DFT results

formula  space group  system  method  remark  result
Al3Sc  Pm-3m, #221  1/2[110](001) slip, slip between atomic layers separated by 2.04 Å  RPBE on r2SCAN geometries  not checked against measurements  unstable stacking fault energy (relaxed only along the normal) 935 mJ/m²; fault energy after the whole slip (relaxed only along the normal) 280 mJ/m²
CdTe  F-43m, #216  1/2[1-10](111) slip, shuffle set, n = 2×10²⁰ cm⁻³  HSE06 on r2SCAN geometries  not checked against measurements  unstable stacking fault energy (also relaxed sideways) 430 mJ/m²
Ga2O3  R-3c, #167  1/3[2-1-10](01-12) slip, slip between atomic layers separated by 1.43 Å  PBEsol on r2SCAN geometries  not checked against measurements; a relaxation didn't converge; the crystal came apart on this path, so it's no barrier to slip  unstable stacking fault energy (relaxed only along the normal) 3393 mJ/m²
SZn  P6_3mc, #186  1/3[2-1-10](0001) slip, shuffle set  r2SCAN meta-GGA  not checked against measurements  unstable stacking fault energy (also relaxed sideways) 858 mJ/m²; fraction of the slip at the energy's maximum (also relaxed sideways) 0.5
BeTe  F-43m, #216  1/2[110](001) slip, slip between atomic layers separated by 1.42 Å  PBEsol on r2SCAN geometries  not checked against measurements  unstable stacking fault energy (relaxed only along the normal) 2130 mJ/m²
NiSi2  Fm-3m, #225  1/2[1-10](111) slip, interplanar spacing at the slip plane 1.55 Å, 3% compressive strain normal to the slip plane, work against the constant normal stress included  LDA on r2SCAN geometries  not checked against measurements  unstable stacking fault energy (also relaxed sideways) 1215 mJ/m²
AlTi  P4/mmm, #123  1/2[10-1](111) slip  LDA on r2SCAN geometries  not checked against measurements  unstable stacking fault energy (relaxed only along the normal) 944 mJ/m²; fault energy after the whole slip (relaxed only along the normal) 741 mJ/m²
AlN  P6_3mc, #186  1/3[1-100](0001) slip, glide-set plane, 2% in-plane biaxial compression  HSE06 on r2SCAN geometries  not checked against measurements  unstable stacking fault energy (relaxed only along the normal) 2730 mJ/m²; fault energy after the whole slip (relaxed only along the normal) 171 mJ/m²
Al2Pt  Fm-3m, #225  1/2[1-10](110) slip, slip between atomic layers separated by 2.09 Å  PBEsol on r2SCAN geometries  not checked against measurements  unstable stacking fault energy (also relaxed sideways) 834 mJ/m²
Ta  Im-3m  slip by [001] on (100)  r2SCAN meta-GGA  not checked against measurements  unstable stacking fault energy (relaxed only along the normal) 2544 mJ/m²; fraction of the slip at the energy's maximum (relaxed only along the normal) 0.5; greatest restoring stress (relaxed only along the normal) 24.85 GPa
MoSi2  I4/mmm, #139  1/2[1-11](110) slip, interplanar spacing at the slip plane 2.28 Å, 2% biaxial compressive strain in the slip plane  r2SCAN meta-GGA  not checked against measurements  unstable stacking fault energy (relaxed only along the normal) 2642 mJ/m²; fraction of the slip at the energy's maximum (relaxed only along the normal) 0.27; greatest restoring stress (relaxed only along the normal) 33.52 GPa
AlFe  Pm-3m, #221  glide by [001] on the (110) slip plane  LDA on r2SCAN geometries  not checked against measurements; the true top may lie between two points  unstable stacking fault energy (also relaxed sideways) 882 mJ/m²
Cu  Fm-3m, #225  1/2[1-10](110) slip  LDA on r2SCAN geometries  not checked against measurements  unstable stacking fault energy (relaxed only along the normal) 838 mJ/m²
GaSb  F-43m  slip by 1/2[1-10] on (111), in the shuffle set, with 2×10²⁰ free electrons per cm³  r2SCAN meta-GGA  not checked against measurements  unstable stacking fault energy (also relaxed sideways) 933 mJ/m²; fraction of the slip at the energy's maximum (also relaxed sideways) 0.5
Mg  P63/mmc  slip by 1/3[-1-123] on (11-22)  LDA on r2SCAN geometries  not checked against measurements  unstable stacking fault energy (relaxed only along the normal) 544 mJ/m²
GaRu  Pm-3m, #221  glide by [001] on the (100) slip plane  PBEsol on r2SCAN geometries  not checked against measurements  unstable stacking fault energy (relaxed only along the normal) 1332 mJ/m²
Ir  Fm-3m  slip by 1/6[11-2] on (111)  PBEsol on r2SCAN geometries  not checked against measurements  unstable stacking fault energy (relaxed only along the normal) 730 mJ/m²; fault energy after the whole slip (relaxed only along the normal) 388 mJ/m²
B2Ti  P6/mmm, #191  glide by [0001] on the (11-20) slip plane, slip between atomic layers separated by 1.51 Å  LDA on r2SCAN geometries  not checked against measurements  unstable stacking fault energy (also relaxed sideways) 4848 mJ/m²
RuAl  Pm-3m  slip by 1/2[1-11] on (110)  PBEsol on r2SCAN geometries  not checked against measurements  unstable stacking fault energy (relaxed only along the normal) 1110 mJ/m²; fault energy after the whole slip (relaxed only along the normal) 685 mJ/m²
InP  F-43m  slip by 1/2[110] on (001), between atomic planes 1.48 Å apart  PBEsol on r2SCAN geometries  not checked against measurements  unstable stacking fault energy (relaxed only along the normal) 1705 mJ/m²
SiC  F-43m  slip by 1/2[1-10] on (110)  r2SCAN meta-GGA  not checked against measurements  unstable stacking fault energy (relaxed only along the normal) 5384 mJ/m²; fraction of the slip at the energy's maximum (relaxed only along the normal) 0.5; greatest restoring stress (relaxed only along the normal) 56.00 GPa
GaP  F-43m  slip by 1/2[1-10] on (110)  HSE06 on r2SCAN geometries  not checked against measurements  unstable stacking fault energy (also relaxed sideways) 1675 mJ/m²
In  I4/mmm, #139  1/2[11-1](011) slip  r2SCAN meta-GGA  not checked against measurements  unstable stacking fault energy (relaxed only along the normal) 47.6 mJ/m²; fraction of the slip at the energy's maximum (relaxed only along the normal) 0.4; greatest restoring stress (relaxed only along the normal) 0.60 GPa
Au  Fm-3m, #225  1/6[11-2](111) slip, in-plane biaxial strain of −2% (negative = compressive)  r2SCAN meta-GGA  not checked against measurements  unstable stacking fault energy (relaxed only along the normal) 36.4 mJ/m²; fraction of the slip at the energy's maximum (relaxed only along the normal) 0.5; greatest restoring stress (relaxed only along the normal) 0.71 GPa; fault energy after the whole slip (relaxed only along the normal) 10.3 mJ/m²